First-principles data

Formula; Space group; System; Functional; Remark; Principal ²⁷Al hyperfine coupling of smallest magnitude [MHz]; Principal ²⁷Al hyperfine coupling of second-largest magnitude [MHz]; Principal ²⁷Al hyperfine coupling of largest magnitude [MHz]
wurtzite AlN; P63mc; Hf on Al's site next to Li on Al's site, charge 0, spin 1/2, about C1 symmetry, nucleus: Al with 4 N at 1.87 to 1.91 Å, 1.91 Å from the atom with the most spin; HSE06; the isotropic part lacks core polarization; -21.5; -25.2; -25.9